DFT-r2SCAN run on 4H-carborundum, B in an interstitial position, M_tot = 0 μ_B at q = +3, M_tot = 1 μ_B at q = +2, metastable state at q = +2 (remark: such energies were too low in their lab check) finished: optical ionization energy (vertical) for electron detrapping from charge +2 = 2.53 eV, vertical luminescence energy for valence-band hole capture, initial defect charge +2 = 0.07 eV
LAK run on lanthanum palladium silicide LaPd₂Si₂ (space group I4/mmm, no. 139), crystal structure from r2SCAN finished: v_F (Fermi-surface average) = 6.99 ×10⁵ m/s
scalar-relativistic LDA run on tin–lead neutral-atom pair in isolation, lowest-energy electronic solution found, vs. two non-interacting atoms (remark: not checked against measurements) finished: interatomic potential energy U(r) at r = 0.9 Å = 554.0 eV, interatomic potential energy U(r) at r = 1 Å = 350.7 eV, interatomic potential energy U(r) at r = 1.1 Å = 222.5 eV
DFT-HSE06 run on indium gallium zinc oxide (space group P2/m, no. 10), pair made of F in an interstitial position and substitutional Si on the Ga site, Ga and Zn ordered in rows, charge +1, spin 1/2, about C1 symmetry, nucleus: Si with 4 O at 1.64 to 1.68 Å, part of the defect, 4.23 Å from the atom with the most spin (remark: a lower, rearranged state exists) finished: spin-up minus spin-down electron count in the atom's Voronoi cell = 0.000 electrons
harmonic transition-state theory on r2SCAN+rVV10//rev-vdW-DF2 run on reaction Ir(C2H4)* → Ir* + C2H4* on Ir(111) precovered with 3.9 CO per nm², in-plane cell area 1.03 nm² (remark: the same calculation in rev-vdW-DF2 missed its lab check on clean surfaces' barriers; DFT didn't follow the whole path) finished: log10 of the forward rate coefficient in s⁻¹ at 200 °C = -2.7, log10 of the forward rate coefficient in s⁻¹ at 300 °C = -0.1, log10 of the forward rate coefficient in s⁻¹ at 400 °C = 1.7, log10 k_b (s⁻¹ per site, unit coverages) at 300 °C = 10.3
LAK on r2SCAN geometries run on amorphous multicomponent oxide with In, Ga and Zn cations in a mole ratio of 5:1:3, Zn atom (bonded to 5 O; 2.35 Å from the defect) at interstitial H (charge -1; as a hydroxyl; nearest metals Zn at 2.4 Å, In at 2.5 Å, In at 2.6 Å, In at 2.9 Å and In at 3.1 Å) (remark: such values missed their lab check; a learned potential made the glass; it may ionize in a larger cell; metals trap two of the electrons, and in HSE06 such forms are almost never as stable as charge +1; includes a lasting rearrangement of the glass) finished: electric quadrupole interaction constant C_Q(⁶⁷Zn) = 16.2 MHz
DFT-HSE06 run on alpha-aluminum(III) oxide (space group R-3c, no. 167), substitutional Ru on the Al site, most favourable atomic arrangement for each defect charge (remark: not checked against measurements) finished: relaxation volume in charge state 0 = 6.3 Å³
DFT-PBEsol run on superlattice intrinsic stacking fault on (1 1 1) with displacement vector 1/3[-1 -1 2] in L12 Al3Sc (remark: not checked against measurements) finished: stacking fault energy = 0.234 J/m²
PBEsol ΔSCF on r2SCAN geometries run on molybdenite (moly disulfide) (space group P6₃/mmc, no. 194), pair made of substitutional O on the S site and substitutional O on the S site, 2H polytype, at the measured lattice, charge 0, atom: O with 3 Mo at 2.06 Å and 1 O at 2.35 Å, part of the defect (remark: such values missed their lab check) finished: O 1s binding energy minus that of oxygen substituting for sulfur in charge state 0 = -0.03 eV
DFT-r2SCAN run on wurtzite beryllium monoxide (space group P6₃mc, no. 186), substitutional Mg on the Be site, zero net charge finished: d_Mg–O (3 nearest O) = 1.85 Å, force constant k of the Mg–O stretch (3 nearest O atoms) = 13.1 eV/Å², 4th shortest Mg–O interatomic distance = 1.88 Å, bond-stretching force constant k between Mg and its 4th closest O atom = 11.5 eV/Å²
DFT-r2SCAN run on zinc-blende GaP (space group F-43m), interstitial P, charge +1, Cs symmetry, local vibrational mode: the 2nd highest of 6 found about its light atoms, mainly a stretch of Ga-P (remark: further local modes may be missing) finished: displacement angle θ relative to ⟨100⟩ (defect P) = 1 degrees
CCSD(T)//ωB97X-D3(BJ) run on gaseous Al(OMe)3, name: trimethoxoaluminium (remark: not checked against measurements) finished: vertical ionization energy = 10.58 eV, adiabatic ionization energy (rearranged cation) = 9.05 eV
DFT-HSE06 run on quartz (silicon(IV) oxide) (space group P3₂21, no. 154), pair made of substitutional F on the O site and substitutional Al on the Si site, charge -1, spin 1/2, about C1 symmetry, nucleus: O with 2 Si at 1.60 to 1.65 Å, 1.65 Å from the atom with the most spin (remark: this charge is never the stable one) finished: ¹⁷O isotropic hyperfine coupling constant = -59.7 MHz, axial component of the ¹⁷O hyperfine tensor, (A∥ − A_iso)/2 = -3.45 MHz, eQV_zz/h at the ¹⁷O nucleus = -5.75 MHz, asymmetry parameter η = 0.22, spin-up minus spin-down electron count in the atom's Voronoi cell = 0.027 electrons, PAW-sphere s spin population of the atom = 0.006 electrons
r2SCAN+rVV10 run on a free-standing (10-10) film of 4 cation layers cut from hexagonal (P-3m1) La2O3, indexed on a 3.9 × 3.9 × 6.1 Å cell, bare (remark: this method missed its lab check; it may have no barrier to the lower form; only metastable) finished: expansion (+) or contraction (−) of the 1–2 cation layer spacing relative to bulk (numbering starts at the face with the higher vacuum level) = -1.6 %, expansion (+) or contraction (−) of the 2–3 cation layer spacing relative to bulk (numbering starts at the face with the higher vacuum level) = 2.1 %, expansion (+) or contraction (−) of the 3–4 cation layer spacing relative to bulk (numbering starts at the face with the higher vacuum level) = -1.6 %
DD-PBE0 on HSE06 geometries run on elemental silicon-I, pair made of O in an interstitial position and F in an interstitial position, charge 0, spin 1/2, about Cs symmetry, nucleus: Si with 4 Si at 2.31 to 2.36 Å, 2.31 Å from the atom with the most spin, mean of 2 alike (remark: this charge is never the stable one; the isotropic part lacks core polarization) finished: ²⁹Si isotropic hf coupling (A_xx + A_yy + A_zz)/3 = -39.4 MHz, anisotropic part b of the silicon-29 hyperfine interaction (where A∥ = a + 2b) = -0.38 MHz
ωB97M-V//PBE0-D3(BJ) run on gas-phase reaction AsMe → As + Me finished: bond dissociation enthalpy (BDE) at 298 K = 237.2 kJ/mol, ΔG_r at 298 K and 1 bar = 203 kJ/mol, ΔG_r at 500 K and 1 bar = 180 kJ/mol, ΔG_r at 700 K and 1 bar = 156 kJ/mol
transition-state theory on r2SCAN+rVV10 run on fluorine-terminated m-ZrO₂(-111) with a F surface density of 18.0 nm⁻², ligand transfer F* + Hhfac → hfac* + HF, which hands hfac to a top Zr atom (originally bonded to 5 F and 3 O), surface area of 1.33 nm² per cell (remark: this method missed its lab check on barriers; a lower path may exist; the starting site has a lower form; the surface is metastable, as it has a lower form) finished: log10 of the rate per vacant site in s⁻¹ for barrier crossing from the gas phase, 1 Torr and 150 °C = -6.3, log10 of the rate per vacant site in s⁻¹ for barrier crossing from the gas phase, 1 Torr and 250 °C = -5.1, log10 of the rate per vacant site in s⁻¹ for barrier crossing from the gas phase, 1 Torr and 350 °C = -4.3, log10 of the rate constant (s⁻¹) from the adsorbed state at 150 °C = -1.3, log10 of the rate constant (s⁻¹) from the adsorbed state at 250 °C = 1.4, log10 of the rate constant (s⁻¹) from the adsorbed state at 350 °C = 3.2
r2SCAN+rVV10//rev-vdW-DF2 run on the reaction BH2F* → BHF* + H* on Rh(211) (remark: not checked against measurements; the slab's lower magnetic state isn't used) finished: surface reaction energy ΔE, each adsorbate in its own cell = 0.59 eV
binary-encounter-Bethe (BEB) theory on Hartree-Fock orbitals with an ωB97M-V threshold run on gaseous Zr(OH)2, name: dihydroxozirconium (remark: not checked against measurements; its ionization threshold is unsure; Hartree-Fock's electronic state may differ from DFT's; a ground state's spin is unsure) finished: peak total electron-impact ionisation cross-section = 8.77 Å², incident electron energy at maximum ionization cross section = 74 eV
DFT-r2SCAN run on titanium disilicide (space group Fddd, no. 70), interstitial Fe diffusion, lattice constants ordered as a < b < c finished: Bader charge of Fe in the lowest-energy configuration = -1.82 e, Fe magnetic moment in the lowest-energy configuration = 0.0 μ_B, ground-state relaxation volume = 16.7 Å³, minimum Fe-Si distance in the ground state = 2.06 Å, minimum Fe-Ti distance in the ground state = 2.49 Å
DFT-PBEsol run on diffusion of the Al self-interstitial along the Σ9 (221)[1-10] symmetric tilt grain boundary in CsCl-type NiAl (remark: not checked against measurements; the defect's lowest form includes an antisite, and might come apart) finished: [1-10] migration barrier = 1.02 eV, [11-4] migration barrier = 2.16 eV, lowest activation energy for migration along the boundary minus that in the bulk = 0.69 eV, migration barrier in the easiest direction minus the bulk's, plus the segregation energy = -4.20 eV
scalar-relativistic MP2 run on molybdenum–tellurium neutral-atom pair in isolation, b = 0 trajectory on the lowest electronic state found, as a function of relative translational energy (remark: not checked against measurements) finished: turning-point distance for a collision energy of 1 eV = 1.990 Å, turning-point distance for a collision energy of 3 eV = 1.903 Å, turning-point distance for a collision energy of 10 eV = 1.734 Å, turning-point distance for a collision energy of 30 eV = 1.523 Å, turning-point distance for a collision energy of 100 eV = 1.231 Å, turning-point distance for a collision energy of 300 eV = 0.962 Å
rev-vdW-DF2 run on rhombohedral trinickel carbide finished: highest phonon wavenumber, LO-TO splitting not included = 690 cm⁻¹, phonon zero-point energy = 0.055 eV/atom, S_vib at 298 K per mole of formula units = 96.3 J/(mol K)
RPBE ΔSCF on r2SCAN+rVV10 geometries run on bare (110)-oriented tantalum surface, C atom (in C2H5O; bonded to 2 H, O and C) of reacted EtOH (split into C2H5O (on Ta) and H (on Ta)), adsorption density 0.81 nm⁻² (remark: other products may be lower) finished: C 1s binding energy (referenced to the Fermi level, calibrated to one measured line) = 286.30 eV